Calculated properties

Within harmonic transition-state theory on rev-vdW-DF2, SiH4* → SiH3* + H* on the Si-terminated NiSi2(111) surface with 1.7 PF3/nm² preadsorbed (supercell area of 1.15 nm²) (remark: this method missed its lab check on clean surfaces' barriers) is found to have a base-10 logarithm of the forward reaction rate constant in s⁻¹ at 200 °C of 4.4, a base-10 logarithm of the forward reaction rate constant in s⁻¹ at 300 °C of 5.6, a base-10 logarithm of the forward reaction rate constant in s⁻¹ at 400 °C of 6.5 and a log10 of the reactive sticking coefficient at 300 °C, neglecting site blocking by the layer of -6.0.

An ordered monolayer of the phosphonic acid C11H26NO3P (R-PO(OH)2 → RPO3H* + H*, R = 11-aminoundecyl, H* on a surface anion) on pristine (10-10) face of AlN (3.24 molecules per square nanometre, with 1 in the computational cell) was studied in BEEF-vdW on rev-vdW-DF2 geometries (remark: not checked against measurements; protons moved, so the layer isn't quite the equation's product), where its monolayer formation energy per molecule from the uncoated substrate and the vapor (negative values favorable) equals -6.93 eV.

Within HSE, the Cl_C-Ga_Si complex in 4H-SiC (lowest-energy structure taken separately for each charge) (remark: not checked against measurements) is found to have a defect level E(+1/0) − Ev, hydrostatic strain with ΔV/V₀ = -1.5% of 2.457 eV, a defect level E(+1/0) − Ev, hydrostatic strain with ΔV/V₀ = +1.5% of 2.422 eV, a CTL (+1/0) referenced to the valence band edge, -2% in-plane biaxial strain on (001) of 2.414 eV, a CTL (+1/0) referenced to the valence band edge, +2% in-plane biaxial strain on (001) of 2.266 eV, a CTL (+1/0) from the valence band edge at -1% strain, [100] uniaxial loading, most favourable orientation of 2.368 eV and a CTL (+1/0) from the valence band edge at +1% strain, [100] uniaxial loading, most favourable orientation of 2.379 eV.

The band of the antisymmetric C-H stretch of CH3 bonded to Si (6 modes per cell) at the reacting site after the step SiMe3(NMe2) → SiMe3* + NMe2* on Cu(110) (clean) (1.1 nm² surface cell) was studied in r2SCAN+rVV10 (remark: such values missed their lab check in r2SCAN+rVV10; the product may have lower forms), where its minimum harmonic wavenumber among the band's modes equals 3056 cm-1 and its position of the band's highest-lying mode in the harmonic approximation equals 3099 cm-1.

P on S's site in Ge4SeS3 (P-1) (an ordered alloy, on the 2i site with 3 Ge neighbours at a mean 2.44 Å, with the pure elements as reservoirs) was studied in rev-vdW-DF2 with HSE06 band edges (remark: not checked against measurements), where its midgap formation energy equals 0.94 eV and its most stable charge state with the Fermi level at midgap equals -1 e.

a single Cr adatom at a close-packed step on the Al(100) surface was studied in transition-state theory on PBEsol with r2SCAN+rVV10's prefactor (remark: the same calculation in r2SCAN+rVV10 missed its lab check on barriers), where its per-path rate constant for hopping along the foot of the step at 25 °C equals 1.9e+06 s⁻¹, its per-path rate constant for hopping along the foot of the step at 100 °C equals 3.6e+07 s⁻¹, its per-path rate constant for hopping along the foot of the step at 250 °C equals 9.9e+08 s⁻¹ and its per-path rate constant for hopping along the foot of the step at 400 °C equals 6.3e+09 s⁻¹.

The reaction Si2H6(g) → Si2H5* + H* (dissociative adsorption; Si2H5 goes to the Ge atom and H to the Si atom) at the two atoms of one dimer (bare Si and bare Ge) on bare Si0.5Ge0.5(001)-2×1 surface, epitaxially strained to silicon (−2.0%) (2.36 nm² supercell) was studied in r2SCAN+rVV10 (remark: not checked against measurements; one random arrangement of the alloy), where its adsorption energy of the reactant before it reacts (negative values mean binding) equals -0.61 eV and its reaction energy ΔE, separated reactants → product equals -2.16 eV.

C on N's site with added H near the interface of Si3N4 on the polar faces of GaN (3.9 Å inside GaN from interface 1, Si3N4/GaN on the (0001) Ga face) was studied in HISS (remark: one site in one model; not checked against measurements), where its binding energy with respect to atomic H (positive = exothermic binding), q = 0 → 0 equals 3.41 eV, its binding energy with respect to free atomic hydrogen (positive if favorable) for a Fermi level at the GaN valence band edge equals 3.41 eV, its binding energy relative to an isolated H atom with the Fermi level at midgap of GaN (positive = bound) equals 2.64 eV and its binding energy with respect to free atomic hydrogen for a Fermi level at the GaN conduction-band edge (positive means favourable) equals 0.61 eV.

Within HSE06 on r2SCAN geometries, an O atom (bonded to 2 In and 1 Ga; 3.55 Å from the defect) at an O vacancy (charge +2; the missing O was bonded to 1 In and 2 Ga; nearest metals Ga at 1.7 Å, In at 2.3 Å, Ga at 2.9 Å, Ga at 3.0 Å and In at 3.5 Å) in a-InGaZnO (In:Ga:Zn = 3:2:1) (remark: such values missed their lab check; a learned potential made the glass) is found to have a ¹⁷O quadrupole coupling constant (C_Q) of 6.09 MHz.

Within PW6B95-D3(BJ)//ωB97X-D3(BJ), TaF5 + GeH3 → TaF4 + GeH3F (abstraction, gas phase) (remark: the same calculation in ωB97M-V missed its lab check on transition metals' reaction enthalpies; strong spin-orbit coupling is left out) is found to have an enthalpy of reaction at 298 K of 44.0 kJ/mol.

Within r2SCAN on HSE06 geometries, the N_O-Ti_Mg complex in cubic MgO (Fm-3m) (charge 0, spin 1/2, about C4v symmetry, nucleus: Mg with 5 O at 2.09 to 2.14 Å and 1 N at 2.12 Å, 2.91 Å from the atom with the most spin, mean of 4 alike) is found to have a ²⁵Mg quadrupolar coupling constant CQ of -5.60 MHz and a net unpaired spin inside the atomic Voronoi polyhedron of 0.000 electrons.

an extra Ge atom in hydrogenated amorphous silicon, with 10% H (mean over cells' lowest sites) was studied in r2SCAN+rVV10 on r2SCAN geometries (remark: not checked against measurements; a learned potential made the glass; charge or spin leaves the guest in some cells; a charge between them is left out, as it didn't stay on the guest), where its (+2/0) defect level above the top of the valence band equals 0.15 eV.